Crystal  Symmetry  System  Theory  Remark  Result
Fe3Ni7  C2/m  +4.5% biaxial strain in the (001) plane, other dimensions held  DFT-PBEsol  doubtful: the average over energy may be far from the value at the Fermi level itself, and can even change the other way  mean density of states in a window of roughly ±0.2 eV centred on EF 0.890 states/eV per atom
Ir2CuAl4  R-3m  +1.5% biaxial strain in the (0001) plane  DFT-r2SCAN  -  mean density of states in a window of roughly ±0.2 eV centred on EF 0.218 states/eV per atom; E(ε) − E(0) 7.364 meV per atom; mean in-plane stress σ∥ (positive = tensile) 5.381 GPa